compound & symmetry & functional & largest static d for like polarisations [pm/V] & powder-averaged static d [pm/V] \\
\hline
SnB$_{2}$O$_{3}$F$_{2}$ & P31m, no. 157 & r2SCAN, static, by perturbation theory & 1.85 & 1.27 \\
CsSbAsF7 & P-1 & the static χ⁽²⁾, static, by perturbation theory & 0.00 & 0.00 \\
4H-SnS$_{2}$ & P6$_{3}$mc, no. 186 & r2SCAN, static, by perturbation theory & 11.13 & 9.35 \\